Simulation summary

Compound, Space group, System, Method, Remark, Result
InGaZnO4, P2/m, "W on Ga's site, Ga and Zn ordered in rows, charge +3, atom: O with 1 W at 1.79 Å and 2 Zn at 2.11 Å, 1.8 Å from the defect", PBEsol ΔSCF on r2SCAN geometries, such values missed their lab check, O 1s core-level shift relative to the same site in the perfect crystal 2.28 eV; O 1s core-level binding energy shift relative to the average over O sites in the perfect crystal 2.37 eV
ZrO2/SiO2 on Si(001), -, O atom (bonded to 3 Zr at 1.95 to 2.26 Å; 0.1 Å into the amorphous SiO2 from the SiO2/ZrO2 interface nearest the channel's lower face) in a stack, HSE06 ΔSCF, atoms' shifts narrowly missed their lab check; one small model of the interface, O 1s BE shift (vs. mean line inside the a-SiO2 on top of the channel) -1.21 eV
monoclinic hafnia, "P2_1/c, no. 14", "V_{O}–Sn_{Hf} center, charge +2, on the O site with 3 Hf at 2.04 to 2.14 Å, atom: O with 3 Hf at 2.08 to 2.41 Å and 1 Sn at 2.13 Å, 2.1 Å from the defect", PBEsol ΔSCF on r2SCAN geometries, such values missed their lab check, O 1s core-level shift relative to the same site in the perfect crystal 0.82 eV; O 1s core-level binding energy shift relative to the average over O sites in the perfect crystal 1.06 eV
rutile tin dioxide, "P4_2/mnm, no. 136", "V_{Sn}–Nb_{Sn} center, charge -3, atom: O with 2 Sn at 1.92 to 1.95 Å, 2.2 Å from the defect", PBEsol ΔSCF on r2SCAN geometries, such values missed their lab check, O 1s XPS chemical shift relative to the defect-free host -2.44 eV
amorphous HfO2 on amorphous InGa3Zn2O8, -, O atom (bonded to 2 Ga at 1.81 to 1.88 Å and 1 Zn at 1.93 Å; 3.2 Å from the defect's centre; 5.6 Å into the amorphous InGa3Zn2O8 from the interface) at an O vacancy with added N (charge -1; 6.2 Å into the amorphous InGa3Zn2O8 from the interface) in a stack, PBEsol ΔSCF on HSE06 geometries, atoms' shifts narrowly missed their lab check; one small model of the interface; includes a wider rearrangement of the stack, "ΔEB(O 1s) relative to the same atom in the defect-free system -0.32 eV; O 1s chemical shift due to initial-state effects, relative to the same atom in the defect-free system -0.33 eV; core-hole screening contribution to the O 1s shift with respect to the same atom in the absence of the defect 0.01 eV"
amorphous Al2O3 on amorphous SiO2, -, O atom (bonded to 3 Al at 1.75 to 1.88 Å; 4.2 Å from the defect's centre; 5.3 Å into the amorphous Al2O3 from the interface) at interstitial H (charge +1; 5.1 Å into the amorphous Al2O3 from the interface) in a stack, HSE06 ΔSCF, atoms' shifts narrowly missed their lab check; one small model of the interface; includes a wider rearrangement of the stack, ΔBE(O 1s) vs. the interior mean of defect-free amorphous Al2O3 0.97 eV
amorphous SiO2 with 4.1 Si-CH3 per nm², -, "O atom (in OH; bonded to H, and to Si of the surface; donating an H bond to O) of reacted H2O2 (split into OH (on Si) and CH4O (with CH3 from the slab, with no bond to the surface)), coverage 0.69 per nm²", PBEsol ΔSCF on r2SCAN+rVV10 geometries, "not checked against measurements; one small patch, and a learned potential made the glass; other products may be lower", O 1s core-electron binding energy shift (ΔCEBE) from the O with bonded neighbours H and O in H2O2 vapour -4.03 eV
HfO2-on-SiO2 dielectric stack on the (110) surface of silicon, -, added O atom (bonded to 3 Hf at 2.02 to 2.24 Å; 0.8 Å into the amorphous HfO2 from the SiO2/HfO2 interface nearest the channel's lower face) at interstitial O (charge -2; 0.8 Å into the amorphous HfO2 from the SiO2/HfO2 interface nearest the channel's lower face) in a stack, HSE06 ΔSCF, atoms' shifts narrowly missed their lab check; one small model of the interface; includes a wider rearrangement of the stack; includes this model's interface dipole, O 1s core-level shift relative to the mean binding energy inside the defect-free amorphous SiO2 on the channel's upper face -2.27 eV
bare Ru(0001) surface, -, "O atom (bonded to C, and to 2 Ru of the surface) of intact adsorbed MeCHO, at a coverage of 0.99/nm²", RPBE ΔSCF on r2SCAN+rVV10 geometries, "not checked against measurements; at best metastable, as a reacted form is lower", "core-level O 1s binding-energy shift (relative to O bonded to C in gaseous MeCHO, after adding the adsorbate-free surface's work function) -2.59 eV"
amorphous phase of In-Ga-Zn-O with 1:3:6 cation stoichiometry, -, "O atom (neighbours Ga at 1.84 Å (which has 4 O), Zn at 2.11 Å (4 O), Zn at 2.17 Å (4 O), In at 2.19 Å (5 O)), quenched structure 1, no defects", HSE06 ΔSCF on r2SCAN geometries, not checked against measurements; a learned potential made the glass, O 1s binding energy relative to the average for oxygen in the defect-free film -0.02 eV
SiO2 on Si(001) under 1.5% biaxial tension, -, O atom (bonded to 2 Si at 1.61 to 1.62 Å with an angle of 156°; 3.7 Å from the defect's centre; 2.1 Å into the amorphous SiO2 from the interface) at a Si dangling bond (backed by three Si) (charge 0; spin moment 1 μB; 0.9 Å into the Si from the interface) in a stack, r2SCAN ΔSCF on HSE06 geometries, atoms' shifts narrowly missed their lab check; one small model of the interface; the mean of any spin-split line, ΔEB(O 1s) relative to the same atom in the defect-free system 0.02 eV
(001)-oriented monoclinic HfO2 on amorphous SiO2, -, O atom (bonded to 1 Si at 1.69 Å and 2 Hf at 2.12 Å; 2.8 Å from the defect's centre; 0.1 Å into the monoclinic HfO2 from the interface) at interstitial H (charge -1; 2.3 Å into the amorphous SiO2 from the interface) in a stack, HSE06 ΔSCF, atoms' shifts narrowly missed their lab check; one small model of the interface; includes a wider rearrangement of the stack; atoms move off their sites, O 1s core-electron binding energy (CEBE) minus its mean inside the monoclinic HfO2 without the defect 0.49 eV
"Si(100)-(2×1), with one NH2 and one H on each dimer, and every NH2 on the same side of the row", -, "O atom (in H2O, which has no bond to the surface; bonded to 2 H; accepting an H bond from N, donating an H bond to N) of reacted H2O2 (split into H2O (with no bond to the surface) and O (on Si)), coverage 0.85 per nm²", HSE06 ΔSCF on r2SCAN+rVV10 geometries, not checked against measurements; other products may be lower, O 1s core-electron binding energy shift (ΔCEBE) from the O with bonded neighbours H and O in H2O2 vapour -4.39 eV
amorphous phase of In-Ga-Zn-O with 1:1:4 cation stoichiometry, -, hydroxyl's O at interstitial H (charge +1), r2SCAN ΔSCF, "a learned potential made the glass; without the cell's charged background, about 0.2 eV higher per unit of positive charge; some sites include a lasting rearrangement of the glass", "ΔEB(O 1s) relative to the O average in the defect-free film (mean of 15 sites) 1.45 eV; O 1s BE shift vs. the defect-free film's O mean (lowest of 15 sites) 0.24 eV; ΔBE(O 1s) relative to the O mean in the defect-free film (max of 15 sites) 2.07 eV; ΔBE(O 1s) vs. the defect-free film's O mean, avg. of the 3 sites bonded to 1 Ga + 2 Zn 1.70 eV; ΔBE(O 1s) vs. the defect-free film's O mean, avg. of the 4 sites bonded to 1 In + 2 Zn 1.64 eV; O 1s core-level shift (CLS) averaged over the 3 sites with 3 Zn as bonded neighbours and referenced to the mean O binding energy in the defect-free film 1.25 eV"
α-Al2O3, R-3c, "Cl on O's site, charge +1, atom: O with 4 Al at 1.77 to 2.05 Å, 3.9 Å from the defect", r2SCAN ΔSCF, such values missed their lab check, O 1s XPS chemical shift relative to the defect-free host 0.72 eV; initial-state O 1s binding-energy shift with respect to the pristine crystal 0.64 eV; core-hole screening component of the oxygen 1s XPS chemical shift vs. the defect-free crystal 0.08 eV
amorphous HfO2/amorphous Al2O3 heterostructure, -, O atom (bonded to 1 Al at 1.74 Å and 2 Hf at 2.07 to 2.12 Å; 2.3 Å from the defect's centre; 0.5 Å into the amorphous Al2O3 from the interface) at an O vacancy (charge 0; 1.9 Å into the amorphous Al2O3 from the interface) in a stack, PBEsol ΔSCF on HSE06 geometries, atoms' shifts narrowly missed their lab check; one small model of the interface; the band offset between the layers probably has the wrong sign, "ΔBE(O 1s) vs. the interior mean of defect-free amorphous HfO2 0.56 eV; initial-state part of ΔEB(O 1s) w.r.t. the mean EB of interior sites in amorphous HfO2 with the defect absent 0.14 eV; O 1s CLS, screening part (ref. mean line inside defect-free a-HfO2) 0.42 eV"
C-type scandia, -, "F_{O}, charge -1, atom: O with 4 Sc at 2.02 to 2.10 Å, 4.3 Å from the defect", HSE06 ΔSCF on r2SCAN geometries, such values missed their lab check, O 1s XPS chemical shift relative to the defect-free host -0.48 eV
bare Ir(111) surface, -, "O atom (in O3Ru; bonded to Ru, and to Ir of the surface; one of 2 alike) of reacted RuO4 (split into O3Ru (on Ir) and O (on Ir)), at a coverage of 0.98/nm²", RPBE ΔSCF on r2SCAN+rVV10 geometries, not checked against measurements; other products may be lower, O 1s CLS vs. Ru-bonded O in gas-phase RuO4 (WF of the adsorbate-free surface added) -4.01 eV
SiO2/Si0.5Ge0.5(001) strained to Si, -, O atom (bonded to 2 Si at 1.59 to 1.64 Å with an angle of 155°; 2.7 Å from the defect's centre; 0.3 Å into the amorphous SiO2 from the interface) at an O vacancy with added N (charge -1; 0.1 Å into the Si0.5Ge0.5 from the interface) in a stack, r2SCAN ΔSCF on HSE06 geometries, atoms' shifts narrowly missed their lab check; one small model of the interface; the alloy is an ordered stand-in; includes a wider rearrangement of the stack; atoms move off their sites, ΔEB(O 1s) relative to the same atom in the defect-free system -0.77 eV
monoclinic zirconium dioxide, -, "Sn_{Zr}, charge -2, atom: O with 3 Zr at 2.11 to 2.19 Å and 1 Sn at 2.60 Å, 2.6 Å from the defect", r2SCAN ΔSCF, such values missed their lab check, O 1s core-level shift relative to the same site in the perfect crystal -0.91 eV; O 1s core-level binding energy shift relative to the average over O sites in the perfect crystal -0.69 eV; initial-state O 1s binding-energy shift with respect to the corresponding site in the pristine crystal -0.74 eV; screening contribution to the O 1s binding-energy shift with respect to the corresponding site in the pristine crystal -0.17 eV
amorphous HfO2 sandwiched between TiN(001) electrodes with 5.2 additional O atoms/nm², -, O atom (bonded to 4 Hf at 2.19 to 2.32 Å; 3.4 Å from the defect's centre; 4.9 Å into the amorphous HfO2 from the electrode's outer plane) at N on O's site (2.1 Å into the amorphous HfO2 from the electrode's outer plane) in a stack, PBEsol ΔSCF on r2SCAN geometries, "atoms' shifts narrowly missed their lab check; one small model of the interface; the stack has a lower, rebuilt form", "ΔEB(O 1s) relative to the same atom in the defect-free system -0.13 eV; O 1s chemical shift due to initial-state effects, relative to the same atom in the defect-free system -0.12 eV; core-hole screening contribution to the O 1s shift with respect to the same atom in the absence of the defect -0.01 eV"
amorphous In-Ga-Zn oxide (In:Ga:Zn = 3:2:1), -, O atom (of those within 4 Å) whose 1s level changes most at an O vacancy holding one H (charge -1; with two electrons trapped on metals), r2SCAN ΔSCF, "not checked against measurements; a learned potential made the glass; without the cell's charged background, about 0.2 eV higher per unit of positive charge; most sites may ionize in a larger cell; some sites include a lasting rearrangement of the glass; most sites are probably less stable than at charge +1", ΔEB(O 1s) relative to the O average in the defect-free film (mean of 6 sites) -0.44 eV; O 1s BE shift vs. the defect-free film's O mean (lowest of 6 sites) -0.77 eV; ΔBE(O 1s) relative to the O mean in the defect-free film (max of 6 sites) 0.15 eV
amorphous Al2O3 on amorphous InGaZnO4, -, O atom (bonded to 3 Al at 1.81 to 1.88 Å; 4.8 Å into the amorphous Al2O3 from the interface) in a stack, HSE06 ΔSCF, atoms' shifts narrowly missed their lab check; one small model of the interface; the band offset between the layers probably has the wrong sign, O 1s chemical shift from the average binding energy in the bulk-like region of the amorphous InGaZnO4 0.00 eV
amorphous phase of In-Ga-Zn-O with 2:1:1 cation stoichiometry, -, "O atom (neighbours Ga at 1.82 Å (which has 4 O), In at 2.19 Å (6 O), In at 2.34 Å (6 O), In at 2.35 Å (5 O)), quenched structure 4, no defects", HSE06 ΔSCF on r2SCAN geometries, not checked against measurements; a learned potential made the glass, O 1s binding energy relative to the average for oxygen in the defect-free film -0.18 eV